Computed values

When the BaCuAs (1 1 0) surface (space group I4_1md) (6.2 Å thick) is calculated with r²SCAN+SOC (remark: doubtful: it includes the strain energy of another functional's geometry), the surface energy is 0.57 J/m².
We ran PET-MAD-S 1.6 (machine-learned potential) on the AgCl (11-20) surface (space group R3m) (6.3 Å thick) (remark: doubtful: the cells may differ in a second way, such as a distortion that only some of them made, so their differences needn't come from the stated change) and found that its surface energy is 0.10 J/m².
We ran HISS on the (001) surface of ScGe2 (space group Cmcm) (3.8 Å film) (remark: doubtful: it includes the strain energy of another functional's geometry) and found that its surface energy is 0.95 J/m².
We ran TM on the FrCuAs (1 1 0) surface (space group C2/m) (11.9 Å thick) (remark: doubtful: it includes the strain energy of another functional's geometry) and found that its surface energy is 0.67 J/m².
When the Cd4ZnTe5 (0 1 0) surface (space group Cm) (4.5 Å thick) is calculated with DFT (PBEsol), the surface energy is 0.23 J/m².
When the NdH2O2Cl (0 1 0) surface (space group P2_1/m) (3.8 Å thick) is calculated with MACE-MPA-0 (machine-learned potential), the surface energy is 0.38 J/m².
When the (100) surface of Cu2SiS3 (space group Cmc21) (16.2 Å film) is calculated with PET-MAD-S 1.6+D3(BJ) (machine-learned potential), the surface energy is 0.46 J/m².
We ran DFT (r2SCAN) on the Na3GaI4 (1 0 0) surface (space group I4/mmm) (9.6 Å thick) and found that its surface energy is 0.12 J/m².